Calculations on an O atom (bonded to 2 In, 1 Ga and 1 Zn at 2.03 to 2.24 Å) in amorphous-phase InGaZnO4 (melt-quench model no. 6, without defects) with r²SCAN (remark: such values missed their lab check; a learned potential made the glass) yield a quadrupole coupling C_Q of ¹⁷O of 4.27 MHz and a field-gradient asymmetry η of 0.62.